C2H4N4O3S (P21/c) / r²SCAN+rVV10 / electric field gradient V_zz at S 18.3 ×10²¹ V/m² / electric field gradient asymmetry η at the sulfur nucleus 0.68 / S NQCC (absolute value) 30.7 MHz / highest NQR transition frequency for S 16.5 MHz
monoclinic K2SeS2O6 (P21/c) / r2SCAN / electric field gradient V_zz at Se -60.4 ×10²¹ V/m² / electric field gradient asymmetry η at the selenium nucleus 0.38
monoclinic KGe5Br11 (C2/m) / r²SCAN+rVV10 / electric field gradient V_zz at K 1.88 ×10²¹ V/m² / electric field gradient asymmetry η at the potassium nucleus 0.92 / K NQCC (absolute value) 2.75 MHz / highest NQR transition frequency for K 1.56 MHz
hexagonal Pt2BiTe (P-6m2) / r2SCAN / electric field gradient V_zz at Bi 13.8 ×10²¹ V/m² / electric field gradient asymmetry η at the bismuth nucleus 0.00 / Bi NQCC (absolute value) 140 MHz / highest NQR transition frequency for Bi 23.4 MHz / electric field gradient V_zz at Te -11.8 ×10²¹ V/m² / electric field gradient asymmetry η at the tellurium nucleus 0.00